DFT results

According to r²SCAN+rVV10, Y-doped wurtzite GaN with Y on 41.7% of cation sites (no applied stress, one quasirandom Ga<sub>28</sub>Y<sub>20</sub>N<sub>48</sub> supercell, single-domain homogeneous reversal by way of the h-BN-type structure) has a ferroelectric polarization P<sub>s</sub> along c, half of the total reversal 2P_s of 99.4 μC/cm2, an average anion displacement during polarization switching, measured against the cations of 1.128 Å and a mean effective charge of an anion over its switching displacement of -3.03 e.
According to rev-vdW-DF2, HCHO adsorbed on the clean Mo(110) surface (adsorbed without dissociation, 0.89/nm²) has a shortest O_ads–Mo_surf bond distance of 2.08 Å.
According to r²SCAN+rVV10, ZrO<sub>2</sub>:Si (6.25 cat%) in the monoclinic P21/c phase (lattice-matched to the polar phase's (001) plane under -1% biaxial strain, own minimum-energy orientation, cation disorder from a single Zr<sub>30</sub>Si<sub>2</sub>O<sub>64</sub> SQS) (remark: the monoclinic phase is strongly distorted) has a Z*(Si), mean of 3.86 e, a Z*(Zr), mean of 5.29 e and a Z*(O), mean of -2.60 e.
At the transition-state theory on optB88-vdW//r²SCAN+rVV10 level, MoCl5 adsorbed on a full inhibitor layer of butylsilane (bound by SiH3(nBu) + H* → SiC4H11* + H2; 2.7 per nm²), less one molecule per cell, on amorphous Al2O3 with 7.2 OH per nm² (1.11 nm² cell, gas at 10 Pa) (remark: not checked against measurements; one patch of a glass that a learned potential made; the slab has a lower form; with estimated vibrations) shows a log10 of the equilibrium fractional coverage by the intact molecule at 400 °C, ignoring reactions of -4.5.
According to r²SCAN + a Boltzmann size-effect model, Rh<sub>2</sub>P (Fm-3m) ((111) surface orientation, in-plane transport direction orthogonal to [10-1], no grain boundaries, purely diffuse surface scattering) (remark: not checked against measurements; its bulk resistivity comes from a calculation that missed its lab check) has a resistivity of a 5 nm wide square wire at 295 K of 20.2 μΩ·cm, a resistivity of a 10 nm wide square wire at 295 K of 12.4 μΩ·cm and a resistivity of a 20 nm wide square wire at 295 K of 8.17 μΩ·cm.
At the r2SCAN level, an O atom (bonded to 2 In, 1 Ga and 1 Zn; 3.55 Å from the defect) at an O vacancy (charge 0; the missing O was bonded to 2 In and 1 Zn; nearest metals Zn at 1.7 Å, In at 1.9 Å, In at 2.4 Å, Zn at 2.9 Å and Zn at 3.1 Å) in a-InGaZnO<sub>4</sub> (cooling rate 270 K/ps) (remark: such values missed their lab check; a learned potential made the glass) shows a C_Q (e²qQ/h) of ¹⁷O of 3.03 MHz and a quadrupolar asymmetry parameter η<sub>Q</sub> of 0.26.
According to r²SCAN with HSE06 band edges, a C substitutional on Si in GeSi<sub>3</sub> (P-4m2) (at the 1c position of the ordered alloy, a site surrounded by 4 Si at 2.36 Å on average, with chemical potentials set to their elemental values) (remark: not checked against measurements) has a formation energy with the Fermi level at midgap of 1.62 eV and an energetically most favorable charge state, Fermi level halfway between VBM and CBM of 0.00 e.
According to r²SCAN+rVV10, polar o-ZrO<sub>2</sub> with 6.25% of the cations replaced by Ga and 1.56% of the O sites left vacant as compensation ((111) growth plane, +2% biaxial strain, disorder represented by a single quasi-random Zr<sub>30</sub>Ga<sub>2</sub>O<sub>63</sub> supercell) has a V per cation of 34.37 Å³, a mean anion polar displacement (fluorite reference) of 0.216 Å and a half the trace of the in-plane stress tensor (tensile positive) of 4.6 GPa.
According to HSE06, a substitutional Zn impurity paired with a substitutional Zn impurity in diamond cubic Si (charge 0, spin 1, about D3d symmetry, nucleus: Si with 4 Si at 2.35 to 2.36 Å, 5.87 Å from the atom with the most spin, mean of 12 alike) (remark: the ground state is unsure; probably depends on the cell's size; the isotropic part lacks core polarization) has an A<sub>iso</sub>(²⁹Si) of -0.10 MHz and an axial component b of the ²⁹Si hyperfine tensor (A∥ = a + 2b) of -0.54 MHz.
At the rev-vdW-DF2 level, CH2CH adsorbed on Al/Co-terminated CoAl(110) shows a smallest bond length between C of the adsorbate and Co of the surface of 1.94 Å, a smallest bond length between C of the adsorbate and Al of the surface of 2.19 Å, a largest C-H bond length inside the adsorbate of 1.12 Å and a C–C bond length in the adsorbate of 1.44 Å.
According to PBE0-D3(BJ)//ωB97X-D3(BJ), gaseous IrCl3 (name: iridium trichloride) has an electronic energy difference (singlet minus triplet) of 0.27 eV.
At the transition-state theory on rev-vdW-DF2//r²SCAN+rVV10 level, the reaction Hf(OtBu)4 → Hf(OtBu)3* + OtBu* (Hf(OtBu)4 = tetrakis(tert-butoxo)hafnium) on amorphous HfO2 with 6.7 OH per nm² (2.39 nm² cell, gas at 10 Pa) (remark: this method missed its lab check on sticking probabilities; a higher saddle may lie on the way; an approximate top, which may be no true saddle; one patch of a glass that a learned potential made; the product can fall back, so it assumes a further step that takes 1 s; with estimated vibrations) shows a log10 of the net rate per site in s⁻¹ at 150 °C, for this reaction in the absence of competing ones of -6.6, a log10 of the net rate per site in s⁻¹ at 250 °C, for this reaction in the absence of competing ones of -9.4, a log10 of the net rate per site in s⁻¹ at 350 °C, for this reaction in the absence of competing ones of -11.3 and a log10 of the net rate per site in s⁻¹ at 450 °C, for this reaction in the absence of competing ones of -12.7.
According to rev-vdW-DF2, an ordered monolayer of the thiol C12H26S (R-SH → RS* + H*, R = dodecyl, H* on a surface anion) on clean monoclinic WO<sub>3</sub>(001) (1.84 molecules/nm², 1 per cell) (remark: this kind of calculation missed its lab check; such changes were mostly too negative; protons moved, so the layer isn't quite the equation's product) has a surface-dipole contribution to the work function change on coating (vacuum-level step, no band bending) of -1.21 eV.
At the HSE06 level, a Ga substitutional on Sn in rutile SnO<sub>2</sub> (P4<sub>2</sub>/mnm) (remark: the carriers may be the host's own; a charge may not be stable; not checked against measurements) shows a most positive thermodynamically stable charge state of 1 e.
At the r²SCAN on r²SCAN+rVV10 geometries level, the reaction Si-O + HF → Si-F + H-O of one molecule with one Si-O bond in amorphous Al2SiO5 (mean over 3 typical bonds) (remark: the same calculation in r2SCAN+rVV10 missed its lab check on reaction energies; a learned potential made the glass; the search is unsure in glasses with a metal; at some sites it includes a lasting rearrangement of the glass) shows a reaction energy relative to the gas-phase molecule and the pristine glass (negative = exothermic) of 0.12 eV.
According to r²SCAN-D4/SMD//B3LYP-D4 with no outer waters, the aqueous conversion of [Hf(HO2)2(OH)2(H2O)2] (distorted pentagonal bipyramidal, singlet, ligand bound by 2 O and 1 OH, protonated at O and coordinated O) to [Hf(HO2)(O2)(OH)(H2O)2] (pentagonal bipyramidal, singlet, ligand bound by 3 O and 1 OH, protonated at coordinated O) (balanced by liquid water; ligand, in any protonation state: peroxide) (remark: not checked against measurements) has a standard ΔG at 25 °C of -12.7 kJ mol⁻¹.
At the ωB97M-V//r²SCAN+rVV10 level, HfCl<sub>4</sub> on amorphous Si<sub>2</sub>N<sub>2</sub>O with 1.7 NH<sub>2</sub>/nm², 3.4 OH/nm² and 3.4 NH/nm² (adsorbed without dissociation, 0.85/nm²) (remark: not checked against measurements; one small patch, and a learned potential made the glass; the surface is metastable, as it has a lower form) shows an E<sub>ads</sub> (negative for stable adsorption) of -1.94 eV.
According to r²SCAN-D4//ωB97X-D3(BJ), the Rh(NH<sub>2</sub>)(OAc)⁺ + OAc + 2e⁻ channel in electron ionization of gas-phase Rh(NH<sub>2</sub>)(OAc)<sub>2</sub> (remark: not checked against measurements) has a thermochemical threshold E<sub>th</sub>(0 K) of 10.94 eV.
At the PBEsol level, Ti at the Σ7 (321)[-111] symmetric tilt grain boundary in fcc Ir (one solute atom per 0.83 nm²) (remark: the same calculation in r2SCAN missed its lab check) shows a minimum segregation energy over all sites, relative to a substitutional site in bulk Ir (negative if bound) of -0.04 eV.
At the PBE0-D3(BJ)/SMD//B3LYP-D4 with no outer waters level, the aqueous conversion of [Ce(C5H7O2)(H2O)7]²⁺ (tricapped trigonal prismatic, doublet, ligand bound by 2 carbonyl O) to [Ce(C5H7O2)(H2O)6]²⁺ (square antiprismatic, doublet, ligand bound by 2 carbonyl O) (balanced by liquid water; ligand, in any protonation state: acetylacetonate) (remark: not checked against measurements) shows a standard ΔG at 25 °C of 1.0 kJ mol⁻¹.
At the rev-vdW-DF2//r²SCAN+rVV10 level, the reaction [C4H10O3P]H* + Hf(NMe2)4 → [C4H10O3P]Hf(NMe2)3* + HNMe2 (Hf(NMe2)4 = tetrakis(dimethylamido)hafnium) at a full inhibitor layer of butylphosphonic acid (bound by BuPO3H2 → PC4H10O3* + ½ H2; 5.4 per nm²), less one molecule per cell, on clean W(110) surface (1.48 nm² supercell) (remark: not checked against measurements; the reference layer relaxed to a lower form) shows a transition-state energy relative to the separated reactants of 1.03 eV and an E<sub>a</sub> from the adsorbed state of 1.64 eV.
According to LDA, wurtzite Al<sub>0.67</sub>Sc<sub>0.33</sub>N co-doped with Ti on 2.08% of cation sites and C on 2.08% of anion sites (zero stress, single Al<sub>31</sub>Sc<sub>16</sub>TiCN<sub>47</sub> SQS, monodomain state) (remark: not checked against measurements) has a piezoelectric tensor element e33 of 2.98 C/m2, a piezoelectric tensor element e31 of -0.83 C/m2, a piezoelectric tensor element e15 of -0.24 C/m2 and a thin-film piezoelectric stress constant e31,f (clamped) of -3.20 C/m2.
According to r²SCAN+rVV10, BH<sub>3</sub> adsorbed on clean Ge(100)-(2×2), primitive cell, buckled dimers (adsorbed without dissociation, 0.78/nm²) has a shortest B_ads–Ge_surf bond distance of 2.11 Å, a shortest H_ads–Ge_surf bond distance of 1.71 Å and a maximum adsorption-induced B–H bond length change of 0.186 Å.
At the binary-encounter-Bethe (BEB) theory on Hartree-Fock orbitals with an ωB97M-V threshold level, gaseous SiEt (name: ethylsilicon) (remark: not checked against measurements) shows a total electron-impact ionization cross section at 50 eV of 9.73 Å², a total electron-impact ionization cross section at 70 eV of 9.80 Å², a total electron-impact ionization cross section at 100 eV of 9.15 Å², a total electron-impact ionization cross section at 200 eV of 6.86 Å², a total electron-impact ionization cross section at 500 eV of 3.85 Å² and a total electron-impact ionization cross section at 1000 eV of 2.30 Å².
At the transition-state theory on rev-vdW-DF2//r²SCAN+rVV10 level, the reaction Ru(tmm)(CO)3 → Ru(tmm)(CO)2* + CO (Ru(tmm)(CO)3 = tricarbonyl(trimethylenemethane)ruthenium) at a full inhibitor layer of (3-aminopropyl)triethoxysilane (bound by APTES + H* → SiC7H18NO2* + C2H6O; 1.4 per nm²) on a-SiO<sub>2</sub> (4.1 OH/nm²) (supercell area 1.45 nm², p<sub>gas</sub> = 10 Pa) (remark: not checked against measurements; from a constrained structure, not a true saddle; one patch of a glass that a learned potential made; other bonds change too; the slab has a lower form; with estimated vibrations) shows a log10 of the net rate per site in s⁻¹ at 150 °C, for this reaction in the absence of competing ones of -23.2, a log10 of the net rate per site in s⁻¹ at 250 °C, for this reaction in the absence of competing ones of -19.1 and a log10 of the net rate per site in s⁻¹ at 350 °C, for this reaction in the absence of competing ones of -16.3.
At the r²SCAN molecular dynamics level, the recoil ejection of MoO from the surface of monolayer of MoS2, then modified (S replaced by O: 2.9 per nm²) (kick along the outward normal to the group MoO as a whole with ligands that it shared with its neighbours, which has 4 Mo-S, 1 Mo-O and 2 O-Mo bonds to the surface and whose Mo lies 1.66 Å below the highest atom, 1.40 nm² cell at 0 K, one trajectory after a recoil of 19.29 eV) shows a net spin moment inside the atomic spheres of the MoO at 9.31 fs of 0.00 μB, a net spin moment inside the atomic spheres of the MoO at 20.25 fs of 0.86 μB, a net spin moment inside the atomic spheres of the MoO at 32.72 fs of 1.30 μB, a net spin moment inside the atomic spheres of the MoO at 46.12 fs of 1.73 μB, a net spin moment inside the atomic spheres of the MoO at 60.26 fs of 1.87 μB and a net spin moment inside the atomic spheres of the MoO at 75.11 fs of 1.68 μB.
According to r²SCAN+rVV10//rev-vdW-DF2, the sublimation Pr(C2H12B2N)3(s) → Pr(C2H12B2N)3(g) (C2H12B2N has SMILES [BH3-][N+]([BH3-])(C)C) (one-dimensional polymer, space group P21/c, primitive-cell Z = 4) (remark: the same calculation in rev-vdW-DF2 missed its lab check on differences between like compounds) has a static sublimation energy without vibrational contributions of 220.7 kJ mol⁻¹ and an enthalpy of sublimation at 298 K, estimated as the static sublimation energy minus 2RT of 215.7 kJ mol⁻¹.
At the HSE06 level, an adatom of S on free-standing monolayer 1T-SnS2 (remark: such values missed their lab check) shows a (0/+2) CTL above the VBM of 0.73 eV, a (0/+2) CTL below the CBM of 1.79 eV and a charge-state transition energy E(+2/0) on the absolute vacuum scale of -6.71 eV.
At the RPBE ΔSCF on r²SCAN+rVV10 geometries level, a surface Ru atom (bonded to H, 6 Al and 4 Ru, and to C of the adsorbate; 0.1 Å above the adsorbate-free surface's top heavy atom; one of 3 alike) beside reacted (benzene)(1,3-cyclohexadiene)ruthenium (split into C12H13Ru (on Al and Ru) and H (on Ru)) on RuAl(110) (clean surface) (adsorbed at an areal density of 1.00/nm²) (remark: its lab check passed, but had no case like this; its calibration, in a metal, may not carry over; other products may be lower) shows a BE(Ru 3d5/2) relative to the Fermi edge with single-line experimental calibration of 279.08 eV.
At the r²SCAN+rVV10 level, lone iron atom on a free-standing one-layer 1T-PtS<sub>2</sub> membrane with one missing S atom in the top face (landing site for approach from below) shows a Bader effective charge of Fe, positive for electron loss of 1.01 e, a m<sub>Hirshfeld</sub>(Fe) of 3.41 μB, a total magnetisation of 4 μB, a shortest Fe–S interatomic distance of 2.22 Å and a shortest Fe–Pt interatomic distance of 2.44 Å.
At the HSE06 level, N on O's site in amorphous In-Ga-Zn oxide (In:Ga:Zn = 3:2:1) (mean over sites) (remark: a learned potential made the glass; not checked against measurements, and a related check on crystals missed) shows a ΔE<sub>rxn</sub> of O vacancy filling (½N<sub>2</sub> reference, charge 0 → -1, E<sub>F</sub> = E<sub>C</sub>, negative when favored) of 0.21 eV and a ΔE<sub>rxn</sub> of O vacancy filling (½N<sub>2</sub> reference, charge +2 → -1, E<sub>F</sub> = E<sub>C</sub>, negative when favored) of 0.34 eV.
According to r2SCAN, a Ca substitutional on Cu in Cu<sub>2</sub>O (Pn-3m) has a Bader charge of the Ca atom in charge state +1 of 1.53 e.